DFT results

| Compound | Space group | Theory | Result |
|---|---|---|---|
| MgRh$_{6}$B$_{5}$ | C2/m | DFT-r2SCAN | average Mg Bader charge 1.64 e; average Rh Bader charge -0.32 e; average B Bader charge 0.06 e |
| MnGaSi | I4/mmm | DFT-r2SCAN | average Mn Bader charge -0.22 e; average Ga Bader charge 0.06 e; average Si Bader charge 0.16 e |
| ScZrIr | Pnma | DFT-r2SCAN | average Sc Bader charge 1.52 e; average Zr Bader charge 1.39 e; average Ir Bader charge -2.92 e |
| RbKNbCl$_{6}$ | P$\bar{3}$1c | r2SCAN+rVV10 | average Rb Bader charge 0.88 e; average K Bader charge 0.87 e; average Nb Bader charge 2.22 e; average Cl Bader charge -0.66 e |
| PtSO4 | C2/c | DFT-r2SCAN | average Pt Bader charge 1.06 e; average S Bader charge 4.04 e; average O Bader charge -1.28 e |
| Lu$_{5}$Si$_{3}$C | P6$_{3}$/mcm | DFT-r2SCAN | average Lu Bader charge 1.58 e; average Si Bader charge -1.94 e; average C Bader charge -2.07 e |
| C$_{10}$H$_{6}$CdN$_{10}$O$_{6}$ | C2/c | r2SCAN+rVV10 | average Cd Bader charge 1.37 e; average C Bader charge 0.70 e; average O Bader charge -0.57 e; average N Bader charge -0.57 e; average H Bader charge 0.12 e |
| Ba$_{5}$Zn$_{2}$ | C2/c | DFT-r2SCAN | average Ba Bader charge 0.76 e; average Zn Bader charge -1.80 e |